- Rb$_3$SbSe$_3$ [P2$_1$3]: hybrid DFT (HSE06) calculated min. direct gap 3.17 eV, calculated band-gap energy (incl. SOC) 3.04 eV, calculated smallest same-k valence-to-conduction gap with SOC 3.06 eV
- CePaO$_4$ [R$\bar{3}$m]: DFT (r2SCAN) maximum integrated spin magnetization within an atomic sphere 0.88 μB
- Pd$_5$AuAs [P4/mmm]: DFT (r2SCAN) N(E$_F$) with SOC 0.44 per eV per atom
- GdRuB$_2$ [Pnma]: DFT (r2SCAN) bulk modulus K 182 GPa
- Na5TlO4 [Pbca]: hybrid DFT (HSE06) calculated min. direct gap 2.55 eV, calculated band-gap energy (incl. SOC) 2.55 eV, calculated smallest same-k valence-to-conduction gap with SOC 2.55 eV
- Li$_4$Mo$_5$O$_{17}$ [P$\bar{1}$]: DFT (r2SCAN) conduction-band effective mass 48.00 mₑ
- Y3Rh4As4 [Immm]: DFT (r2SCAN) Rh-site V$_{zz}$ 4.27 ×10²¹ V/m², EFG asymmetry (Rh) 0.90
- Ti$_{11}$Co$_4$Pd$_9$ [Cmmm]: DFT (r2SCAN) worst-axis resistivity scaling figure of merit ρ$_0$ × λ 24.7 ×10⁻¹⁶ Ω m², spin polarization of the current 14 %
- Zr$_6$CuSb$_2$ [P$\bar{6}$2m]: DFT (r2SCAN) volume per atom 21.6 Å^3/atom
- C$_{15}$H$_{15}$Cl$_5$Cu$_5$N$_3$S$_3$ [Cm]: r²SCAN+rVV10 shifted to the HSE06 gap long-wavelength refractive index 2.05, high-frequency dielectric constant 4.21, RI at 589 nm 2.21, zero-frequency electronic birefringence Δn(0) 0.270, refractive-index anisotropy at 589 nm 0.355, direct optical absorption onset E$_{onset}$ at 1 μm⁻¹ 2.70 eV
- TaVB$_3$ [Cmcm]: DFT (r2SCAN) real part of the relative permittivity at 633 nm -3.2, Im(ε) at 633 nm 22
- EuMo$_2$Ge$_2$N [P4/mmm]: DFT (r2SCAN) density of states at the Fermi level 0.64 per eV per atom
- LaIrSi [P4/nmm]: DFT (r2SCAN) SOC-corrected cohesive energy 5.97 eV per atom
- KMg$_2$Cl$_5$ [Cmcm]: r²SCAN shifted to the HSE06 gap refractive index along the a axis at 589 nm 1.70, refractive index along the b axis at 589 nm 1.69, refractive index n$_c$ at 589 nm 1.70
- FePO$_4$ [I$\bar{4}$]: r²SCAN+U conduction-band effective mass parallel to the ab plane 11 mₑ
- LaAu4Al8Si [P4mm]: DFT (r2SCAN) wavelength at the reflectance minimum 580 nm, reflectivity at the bottom of the spectral dip 42 %